Relaxed structures from a DFT study of SrCp2 adsorbed on hydroxylated α-Al2O3(0001), with 15.3 bridging OH per nm²

They can include metastable forms and reference structures, such as a clean host or a free molecule. Learned potentials proposed many of the starting structures, and made any amorphous part.

A slab (Al49C10H31O84Sr), relaxed in r2SCAN+rVV10 with the first 35 atoms held:
175
Lattice="12.5758 0 0 -6.2879 10.891 0 0 0 28" pbc="T T F"
Al 0.001 0 5
Al 8.085 1.556 5
Al 3.594 3.112 5
Al -0.897 4.668 5
Al 7.187 6.224 5
Al 2.696 7.78 5
Al -1.796 9.335 5
O 11.002 0.59 5.137
O 1.299 1.069 5.137
O 3.871 1.453 5.137
O 6.511 2.146 5.137
O 9.383 2.625 5.137
O -0.621 3.009 5.137
O 2.019 3.702 5.137
O 4.892 4.181 5.137
O 7.464 4.565 5.137
O -2.472 5.258 5.137
O 0.401 5.737 5.137
O 2.972 6.121 5.137
O 5.612 6.814 5.137
O -4.091 7.293 5.137
O -1.519 7.677 5.137
O 1.121 8.369 5.137
O 3.994 8.848 5.137
O 6.565 9.233 5.137
O -3.37 9.925 5.137
O -0.498 10.404 5.137
O 2.074 10.789 5.137
Al 5.391 1.038 6.002
Al 0.899 2.594 6.002
Al 8.984 4.149 6.002
Al 4.492 5.705 6.002
Al 0.001 7.261 6.002
Al -4.49 8.817 6.002
Al 3.594 10.373 6.002
Al 2.695 0.519 6.281
Al 10.779 2.074 6.282
Al 6.29 3.631 6.281
Al 1.797 5.188 6.281
Al -2.695 6.742 6.279
Al 5.39 8.299 6.282
Al 0.9 9.854 6.28
O 4.275 0.067 7.279
O 6.789 0.558 7.275
O 9.599 0.932 7.28
O -0.214 1.623 7.284
O 2.296 2.121 7.285
O 5.106 2.489 7.278
O 7.87 3.176 7.279
O 10.384 3.668 7.275
O 0.617 4.044 7.284
O 3.371 4.732 7.285
O 5.888 5.226 7.278
O 8.697 5.599 7.276
O -1.113 6.288 7.277
O 1.401 6.782 7.279
O 4.206 7.155 7.281
O 6.969 7.846 7.281
O -3.093 8.338 7.273
O -0.283 8.711 7.274
O 2.481 9.401 7.279
O 4.993 9.895 7.28
O -4.776 10.272 7.279
Al 3.599 3.113 8.146
Al -0.9 4.668 8.144
Al -1.795 9.332 8.144
Al 0 0 8.154
Al 8.086 1.552 8.153
Al 7.186 6.221 8.154
Al 2.695 7.78 8.154
Al 5.392 1.035 8.609
Al 0.896 2.6 8.616
Al 8.977 4.145 8.61
Al 4.488 5.711 8.615
Al 0.002 7.262 8.61
Al -4.497 8.814 8.608
Al 3.592 10.374 8.616
O 8.361 0.12 9.465
O 11.19 0.48 9.473
O 1.118 0.976 9.478
O 3.855 1.677 9.456
O 6.698 2.034 9.457
O 9.199 2.518 9.465
O -0.619 3.23 9.474
O 2.19 3.589 9.52
O 4.698 4.077 9.463
O 7.459 4.788 9.461
O -2.29 5.14 9.452
O 0.217 5.626 9.461
O 2.972 6.337 9.476
O 5.796 6.704 9.469
O 8.296 7.184 9.46
O -1.524 7.897 9.453
O 1.31 8.261 9.458
O 3.813 8.742 9.468
O 6.569 9.463 9.467
O -3.189 9.809 9.455
O -0.682 10.293 9.457
Al 2.696 0.508 10.365
Al 10.774 2.071 10.399
Al 6.298 3.629 10.393
Al 1.789 5.2 10.412
Al -2.703 6.735 10.377
Al 5.399 8.3 10.398
Al 0.902 9.85 10.393
Al 12.559 0.024 10.731
Al 8.06 1.575 10.725
Al 3.595 3.123 10.709
Al -0.922 4.678 10.701
Al 7.162 6.24 10.73
Al 2.686 7.807 10.726
Al -1.818 9.34 10.709
O 5.134 2.654 11.523
O 6.92 0.447 11.594
H 4.864 0.58 11.568
O 9.6 1.1 11.572
O -0.426 1.543 11.638
O 7.666 3.098 11.621
O -2.046 3.563 11.606
O 6.027 5.114 11.6
O 8.708 5.764 11.56
O -1.321 6.219 11.58
O 1.546 6.684 11.574
H -0.589 6.86 11.566
O 4.222 7.325 11.573
O 6.771 7.767 11.626
O -2.954 8.226 11.594
O -0.281 8.873 11.562
O 2.268 9.321 11.627
O 5.15 9.783 11.613
O -4.752 10.466 11.571
O -2.202 10.884 11.578
O 2.527 2.018 11.739
H 0.305 2.177 11.67
H 8.419 3.711 11.653
O 0.608 4.26 11.655
O 3.2 4.646 11.677
H 3.948 5.274 11.664
H 7.533 8.369 11.655
H 3.009 9.949 11.666
H 3.1 1.549 12.369
H -2.604 7.962 12.448
H 7.236 0.204 12.467
H 9.758 1.343 12.484
H 5.265 2.785 12.467
H -1.676 3.312 12.456
H 0.505 4.781 12.475
H 6.346 4.83 12.46
H 8.883 5.98 12.475
H 1.721 6.509 12.504
H 4.376 7.563 12.488
H -0.111 9.085 12.48
H 5.517 9.508 12.456
H -4.591 10.723 12.479
H -0.216 6.254 13.537
H 4.615 0.787 13.696
Sr 2.436 3.672 13.967
H 6.051 3.035 14.136
C 0.34 5.76 14.32
C 4.41 1.544 14.439
C 5.142 2.737 14.652
H 2.042 7.155 14.71
H -1.01 4.061 14.831
C -0.107 4.624 15.035
C 1.505 6.248 14.964
C 3.436 1.448 15.458
H 2.749 0.624 15.604
C 4.62 3.369 15.803
C 0.767 4.422 16.121
C 1.759 5.424 16.079
H 4.991 4.281 16.25
C 3.577 2.568 16.305
H 2.569 5.543 16.785
H 0.68 3.645 16.867
H 2.991 2.774 17.188
